At the r2SCAN + spin-orbit coupling level, hole carriers in Sn<sub>2</sub>ZrSe<sub>4</sub> [Pbam] (remark: The undoped crystal's own electrons and holes change the coefficient by 10 μV/K or more up to 10¹⁸ per cm³ at 600 K and up to 10¹⁹ at 900 K, and the second set's often at heavier doping and lower temperature too. Those values hang on the gap, and on giving electrons and holes the same relaxation time. r2SCAN usually makes a gap too narrow. HSE06 gives these bands a gap of 0.99 eV) shows a Seebeck coefficient α for a doping density of 1e+18/cm³ at 300 K of 479 μV K⁻¹, a Seebeck coefficient α for a doping density of 1e+19/cm³ at 300 K of 283 μV K⁻¹, a Seebeck coefficient α for a doping density of 1e+20/cm³ at 300 K of 114 μV K⁻¹ and a Seebeck coefficient α for a doping density of 1e+21/cm³ at 300 K of 36 μV K⁻¹.

According to HSE06 + spin-orbit coupling, electrons in Li6O(PO4)Cl [F-43m] has a Seebeck coefficient α for a doping density of 1e+18/cm³ at 300 K of -422 μV K⁻¹, a Seebeck coefficient α for a doping density of 1e+19/cm³ at 300 K of -230 μV K⁻¹ and a Seebeck coefficient α for a doping density of 1e+20/cm³ at 300 K of -78 μV K⁻¹.

According to r2SCAN + spin-orbit coupling, electron carriers in PdBa<sub>2</sub>H<sub>4</sub> [Pnma] has a Seebeck coefficient α for a doping density of 1e+18/cm³ at 300 K of -623 μV K⁻¹, a Seebeck coefficient α for a doping density of 1e+19/cm³ at 300 K of -427 μV K⁻¹, a Seebeck coefficient α for a doping density of 1e+20/cm³ at 300 K of -240 μV K⁻¹ and a Seebeck coefficient α for a doping density of 1e+21/cm³ at 300 K of -88 μV K⁻¹.

According to r2SCAN + spin-orbit coupling, hole carriers in chalcopyrite MgSiAs<sub>2</sub> has a Seebeck coefficient α for a doping density of 1e+18/cm³ at 300 K of 381 μV K⁻¹, a Seebeck coefficient α for a doping density of 1e+19/cm³ at 300 K of 206 μV K⁻¹, a Seebeck coefficient α for a doping density of 1e+20/cm³ at 300 K of 118 μV K⁻¹ and a Seebeck coefficient α for a doping density of 1e+21/cm³ at 300 K of 68 μV K⁻¹.

At the HSE06 + spin-orbit coupling level, hole carriers in ZrS<sub>2</sub> [R-3m] shows a Seebeck coefficient α for a doping density of 1e+18/cm³ at 300 K of 585 μV K⁻¹, a Seebeck coefficient α for a doping density of 1e+19/cm³ at 300 K of 386 μV K⁻¹, a Seebeck coefficient α for a doping density of 1e+20/cm³ at 300 K of 188 μV K⁻¹ and a Seebeck coefficient α for a doping density of 1e+21/cm³ at 300 K of 51 μV K⁻¹.

According to r2SCAN + spin-orbit coupling, holes in Nb2PdS6 [C2/m] (remark: The undoped crystal's own electrons and holes change the coefficient by 10 μV/K or more up to 10²⁰ per cm³ at 300 K, up to 10²⁰ at 600 K and up to 10²¹ at 900 K, and the second set's often at heavier doping and lower temperature too. Those values, of which some even have their sign reversed, hang on the overlap, and on giving electrons and holes the same relaxation time. r2SCAN can close a real gap. HSE06 gives these bands a gap of 0.01 eV) has a Seebeck coefficient α for a doping density of 1e+18/cm³ at 300 K of -19 μV K⁻¹, a Seebeck coefficient α for a doping density of 1e+19/cm³ at 300 K of -19 μV K⁻¹, a Seebeck coefficient α for a doping density of 1e+20/cm³ at 300 K of -20 μV K⁻¹ and a Seebeck coefficient α for a doping density of 1e+21/cm³ at 300 K of 10 μV K⁻¹.

At the r2SCAN + spin-orbit coupling level, electron carriers in BiAgBa<sub>2</sub> [Fm-3m] (remark: The undoped crystal's own electrons and holes change the coefficient by 10 μV/K or more up to 10¹⁸ per cm³ at 300 K, up to 10¹⁹ at 600 K and up to 10²⁰ at 900 K, and the second set's often at heavier doping and lower temperature too. Those values hang on the gap, and on giving electrons and holes the same relaxation time. r2SCAN usually makes a gap too narrow. HSE06 gives these bands a gap of 0.23 eV) shows a Seebeck coefficient α for a doping density of 1e+18/cm³ at 300 K of -406 μV K⁻¹, a Seebeck coefficient α for a doping density of 1e+19/cm³ at 300 K of -277 μV K⁻¹, a Seebeck coefficient α for a doping density of 1e+20/cm³ at 300 K of -109 μV K⁻¹ and a Seebeck coefficient α for a doping density of 1e+21/cm³ at 300 K of -23 μV K⁻¹.

At the r2SCAN + spin-orbit coupling level, electron carriers in AlPSe<sub>2</sub>S<sub>2</sub> [P222] shows a Seebeck coefficient α for a doping density of 1e+18/cm³ at 300 K of -549 μV K⁻¹, a Seebeck coefficient α for a doping density of 1e+19/cm³ at 300 K of -353 μV K⁻¹, a Seebeck coefficient α for a doping density of 1e+20/cm³ at 300 K of -178 μV K⁻¹ and a Seebeck coefficient α for a doping density of 1e+21/cm³ at 300 K of -62 μV K⁻¹.

At the r2SCAN + spin-orbit coupling level, hole carriers in Pb<sub>3</sub>Mg<sub>3</sub>TeO<sub>14</sub>P<sub>2</sub> [P321] shows a Seebeck coefficient α for a doping density of 1e+18/cm³ at 300 K of 639 μV K⁻¹, a Seebeck coefficient α for a doping density of 1e+19/cm³ at 300 K of 441 μV K⁻¹, a Seebeck coefficient α for a doping density of 1e+20/cm³ at 300 K of 251 μV K⁻¹ and a Seebeck coefficient α for a doping density of 1e+21/cm³ at 300 K of 93 μV K⁻¹.

According to HSE06 + spin-orbit coupling, electron carriers in SrBa<sub>4</sub>F<sub>10</sub> [I4/m] has a Seebeck coefficient α for a doping density of 1e+18/cm³ at 300 K of -405 μV K⁻¹, a Seebeck coefficient α for a doping density of 1e+19/cm³ at 300 K of -214 μV K⁻¹ and a Seebeck coefficient α for a doping density of 1e+20/cm³ at 300 K of -71 μV K⁻¹.

At the HSE06 + spin-orbit coupling level, hole carriers in CH<sub>3</sub>NH<sub>3</sub>AsO<sub>2</sub>·H<sub>2</sub>O [P2<sub>1</sub>] shows a Seebeck coefficient α for a doping density of 1e+18/cm³ at 300 K of 588 μV K⁻¹, a Seebeck coefficient α for a doping density of 1e+19/cm³ at 300 K of 390 μV K⁻¹, a Seebeck coefficient α for a doping density of 1e+20/cm³ at 300 K of 192 μV K⁻¹ and a Seebeck coefficient α for a doping density of 1e+21/cm³ at 300 K of 34 μV K⁻¹.

According to HSE06 + spin-orbit coupling, electron carriers in ScBiSe<sub>3</sub> [R3m] has a Seebeck coefficient α for a doping density of 1e+18/cm³ at 300 K of -378 μV K⁻¹, a Seebeck coefficient α for a doping density of 1e+19/cm³ at 300 K of -186 μV K⁻¹ and a Seebeck coefficient α for a doping density of 1e+20/cm³ at 300 K of -68 μV K⁻¹.

At the HSE06 + spin-orbit coupling level, electrons in α-CaAlF5 [C2/c] shows a Seebeck coefficient α for a doping density of 1e+18/cm³ at 300 K of -421 μV K⁻¹, a Seebeck coefficient α for a doping density of 1e+19/cm³ at 300 K of -229 μV K⁻¹ and a Seebeck coefficient α for a doping density of 1e+20/cm³ at 300 K of -77 μV K⁻¹.

According to HSE06 + spin-orbit coupling, electron carriers in SnZn<sub>2</sub>Te<sub>4</sub> [P-42m] has a Seebeck coefficient α for a doping density of 1e+18/cm³ at 300 K of -260 μV K⁻¹, a Seebeck coefficient α for a doping density of 1e+19/cm³ at 300 K of -128 μV K⁻¹ and a Seebeck coefficient α for a doping density of 1e+20/cm³ at 300 K of -43 μV K⁻¹.

At the HSE06 + spin-orbit coupling level, hole carriers in C<sub>6</sub>H<sub>6</sub>AgBF<sub>4</sub>N<sub>4</sub> [Pc] shows a Seebeck coefficient α for a doping density of 1e+18/cm³ at 300 K of 616 μV K⁻¹, a Seebeck coefficient α for a doping density of 1e+19/cm³ at 300 K of 418 μV K⁻¹, a Seebeck coefficient α for a doping density of 1e+20/cm³ at 300 K of 220 μV K⁻¹ and a Seebeck coefficient α for a doping density of 1e+21/cm³ at 300 K of 46 μV K⁻¹.

According to HSE06 + spin-orbit coupling, hole carriers in Au<sub>2</sub>O<sub>3</sub> [Fdd2] has a Seebeck coefficient α for a doping density of 1e+18/cm³ at 300 K of 663 μV K⁻¹, a Seebeck coefficient α for a doping density of 1e+19/cm³ at 300 K of 465 μV K⁻¹, a Seebeck coefficient α for a doping density of 1e+20/cm³ at 300 K of 274 μV K⁻¹ and a Seebeck coefficient α for a doping density of 1e+21/cm³ at 300 K of 113 μV K⁻¹.

According to r2SCAN + spin-orbit coupling, electron carriers in SnSiO<sub>3</sub> [R-3] has a Seebeck coefficient α for a doping density of 1e+18/cm³ at 300 K of -631 μV K⁻¹, a Seebeck coefficient α for a doping density of 1e+19/cm³ at 300 K of -433 μV K⁻¹, a Seebeck coefficient α for a doping density of 1e+20/cm³ at 300 K of -236 μV K⁻¹ and a Seebeck coefficient α for a doping density of 1e+21/cm³ at 300 K of -59 μV K⁻¹.

At the r2SCAN + spin-orbit coupling level, holes in DyRh3Si2 [P6/mmm] (remark: The undoped crystal's own electrons and holes change the coefficient by 10 μV/K or more up to 10²¹ per cm³ at 300 K, up to 10²¹ at 600 K and up to 10²¹ at 900 K, and the second set's often at heavier doping and lower temperature too. Those values, of which some even have their sign reversed, hang on the overlap, and on giving electrons and holes the same relaxation time) shows a Seebeck coefficient α for a doping density of 1e+18/cm³ at 300 K of -3 μV K⁻¹, a Seebeck coefficient α for a doping density of 1e+19/cm³ at 300 K of -3 μV K⁻¹, a Seebeck coefficient α for a doping density of 1e+20/cm³ at 300 K of -2 μV K⁻¹ and a Seebeck coefficient α for a doping density of 1e+21/cm³ at 300 K of 0 μV K⁻¹.

At the r2SCAN + spin-orbit coupling level, electron carriers in AlMnSi [I4mm] (remark: The undoped crystal's own electrons and holes change the coefficient by 10 μV/K or more up to 10¹⁸ per cm³ at 600 K and up to 10¹⁹ at 900 K, and the second set's often at heavier doping and lower temperature too. Those values hang on the gap, and on giving electrons and holes the same relaxation time. HSE06 gives these bands a gap of 2.00 eV) shows a Seebeck coefficient α for a doping density of 1e+18/cm³ at 300 K of -697 μV K⁻¹, a Seebeck coefficient α for a doping density of 1e+19/cm³ at 300 K of -499 μV K⁻¹, a Seebeck coefficient α for a doping density of 1e+20/cm³ at 300 K of -306 μV K⁻¹ and a Seebeck coefficient α for a doping density of 1e+21/cm³ at 300 K of -135 μV K⁻¹.

At the HSE06 + spin-orbit coupling level, electrons in Ba4InTaO8 [Cmmm] shows a Seebeck coefficient α for a doping density of 1e+18/cm³ at 300 K of -434 μV K⁻¹, a Seebeck coefficient α for a doping density of 1e+19/cm³ at 300 K of -245 μV K⁻¹, a Seebeck coefficient α for a doping density of 1e+20/cm³ at 300 K of -117 μV K⁻¹ and a Seebeck coefficient α for a doping density of 1e+21/cm³ at 300 K of -44 μV K⁻¹.

According to HSE06 + spin-orbit coupling, hole carriers in HgCu<sub>2</sub>SiSe<sub>2</sub>S<sub>2</sub> [C2] has a Seebeck coefficient α for a doping density of 1e+18/cm³ at 300 K of 457 μV K⁻¹, a Seebeck coefficient α for a doping density of 1e+19/cm³ at 300 K of 268 μV K⁻¹, a Seebeck coefficient α for a doping density of 1e+20/cm³ at 300 K of 129 μV K⁻¹ and a Seebeck coefficient α for a doping density of 1e+21/cm³ at 300 K of 72 μV K⁻¹.

At the HSE06 + spin-orbit coupling level, electrons in Sn(BF4)2 [C2/m] shows a Seebeck coefficient α for a doping density of 1e+18/cm³ at 300 K of -531 μV K⁻¹, a Seebeck coefficient α for a doping density of 1e+19/cm³ at 300 K of -335 μV K⁻¹, a Seebeck coefficient α for a doping density of 1e+20/cm³ at 300 K of -153 μV K⁻¹ and a Seebeck coefficient α for a doping density of 1e+21/cm³ at 300 K of -42 μV K⁻¹.

At the r2SCAN + spin-orbit coupling level, electron carriers in PtBa<sub>8</sub>Si<sub>2</sub>O<sub>14</sub> [C2/m] shows a Seebeck coefficient α for a doping density of 1e+18/cm³ at 300 K of -705 μV K⁻¹, a Seebeck coefficient α for a doping density of 1e+19/cm³ at 300 K of -506 μV K⁻¹, a Seebeck coefficient α for a doping density of 1e+20/cm³ at 300 K of -307 μV K⁻¹ and a Seebeck coefficient α for a doping density of 1e+21/cm³ at 300 K of -100 μV K⁻¹.

According to HSE06 + spin-orbit coupling, hole carriers in PdAg<sub>2</sub>Cl<sub>4</sub> [Cmce] has a Seebeck coefficient α for a doping density of 1e+18/cm³ at 300 K of 556 μV K⁻¹, a Seebeck coefficient α for a doping density of 1e+19/cm³ at 300 K of 362 μV K⁻¹, a Seebeck coefficient α for a doping density of 1e+20/cm³ at 300 K of 189 μV K⁻¹ and a Seebeck coefficient α for a doping density of 1e+21/cm³ at 300 K of 83 μV K⁻¹.

According to r2SCAN + spin-orbit coupling, electron carriers in Au<sub>2</sub>MgF<sub>8</sub> [P2<sub>1</sub>/c] has a Seebeck coefficient α for a doping density of 1e+18/cm³ at 300 K of -718 μV K⁻¹, a Seebeck coefficient α for a doping density of 1e+19/cm³ at 300 K of -519 μV K⁻¹, a Seebeck coefficient α for a doping density of 1e+20/cm³ at 300 K of -321 μV K⁻¹ and a Seebeck coefficient α for a doping density of 1e+21/cm³ at 300 K of -128 μV K⁻¹.

At the HSE06 + spin-orbit coupling level, electron carriers in HgGeSe [Pmn2<sub>1</sub>] shows a Seebeck coefficient α for a doping density of 1e+18/cm³ at 300 K of -416 μV K⁻¹, a Seebeck coefficient α for a doping density of 1e+19/cm³ at 300 K of -222 μV K⁻¹ and a Seebeck coefficient α for a doping density of 1e+20/cm³ at 300 K of -68 μV K⁻¹.

At the r2SCAN + spin-orbit coupling level, hole carriers in AlWB [Cmcm] (remark: The undoped crystal's own electrons and holes change the coefficient by 10 μV/K or more up to 10²¹ per cm³ at 300 K, up to 10²¹ at 600 K and up to 10²¹ at 900 K, and the second set's often at heavier doping and lower temperature too. Those values, of which some even have their sign reversed, hang on the overlap, and on giving electrons and holes the same relaxation time. r2SCAN can close a real gap. HSE06 gives these bands no gap) shows a Seebeck coefficient α for a doping density of 1e+18/cm³ at 300 K of -15 μV K⁻¹, a Seebeck coefficient α for a doping density of 1e+19/cm³ at 300 K of -15 μV K⁻¹, a Seebeck coefficient α for a doping density of 1e+20/cm³ at 300 K of -15 μV K⁻¹ and a Seebeck coefficient α for a doping density of 1e+21/cm³ at 300 K of -7 μV K⁻¹.

According to r2SCAN + spin-orbit coupling, electron carriers in ZnCaF<sub>4</sub> [I4<sub>1</sub>/a] has a Seebeck coefficient α for a doping density of 1e+18/cm³ at 300 K of -422 μV K⁻¹, a Seebeck coefficient α for a doping density of 1e+19/cm³ at 300 K of -230 μV K⁻¹ and a Seebeck coefficient α for a doping density of 1e+20/cm³ at 300 K of -78 μV K⁻¹.

According to DFT-HSE06, hole carriers in Ta<sub>3</sub>Bi<sub>7</sub>O<sub>18</sub> [C2/m] has a Seebeck coefficient α for a doping density of 1e+18/cm³ at 300 K of 600 μV K⁻¹, a Seebeck coefficient α for a doping density of 1e+19/cm³ at 300 K of 402 μV K⁻¹, a Seebeck coefficient α for a doping density of 1e+20/cm³ at 300 K of 206 μV K⁻¹ and a Seebeck coefficient α for a doping density of 1e+21/cm³ at 300 K of 34 μV K⁻¹.

At the HSE06 + spin-orbit coupling level, electrons in CdSiSb2 [I-42d] shows a Seebeck coefficient α for a doping density of 1e+18/cm³ at 300 K of -172 μV K⁻¹, a Seebeck coefficient α for a doping density of 1e+19/cm³ at 300 K of -131 μV K⁻¹ and a Seebeck coefficient α for a doping density of 1e+20/cm³ at 300 K of -97 μV K⁻¹.

At the r2SCAN + spin-orbit coupling level, holes in AgInGa4Te8 [C2] (remark: The undoped crystal's own electrons and holes change the coefficient by 10 μV/K or more up to 10¹⁸ per cm³ at 600 K and up to 10¹⁹ at 900 K, and the second set's often at heavier doping and lower temperature too. Those values, of which some even have their sign reversed, hang on the gap, and on giving electrons and holes the same relaxation time. r2SCAN usually makes a gap too narrow. HSE06 gives these bands a gap of 0.75 eV) shows a Seebeck coefficient α for a doping density of 1e+18/cm³ at 300 K of 400 μV K⁻¹, a Seebeck coefficient α for a doping density of 1e+19/cm³ at 300 K of 229 μV K⁻¹, a Seebeck coefficient α for a doping density of 1e+20/cm³ at 300 K of 124 μV K⁻¹ and a Seebeck coefficient α for a doping density of 1e+21/cm³ at 300 K of 37 μV K⁻¹.

According to r2SCAN + spin-orbit coupling, hole carriers in AuRbO<sub>2</sub> [Cmcm] has a Seebeck coefficient α for a doping density of 1e+18/cm³ at 300 K of 729 μV K⁻¹, a Seebeck coefficient α for a doping density of 1e+19/cm³ at 300 K of 531 μV K⁻¹, a Seebeck coefficient α for a doping density of 1e+20/cm³ at 300 K of 333 μV K⁻¹ and a Seebeck coefficient α for a doping density of 1e+21/cm³ at 300 K of 143 μV K⁻¹.